Calculated properties

Formula & Space group & Method & Result \\
\hline
HgHfSe$_{2}$ & P$\bar{3}$m1 & r2SCAN+rVV10 & G 13 GPa; Young's modulus (Y) 33 GPa \\
Ba$_{2}$ZnTeO$_{6}$ & Fm$\bar{3}$m & DFT-HSE06 & volume 13.5 Å3/atom \\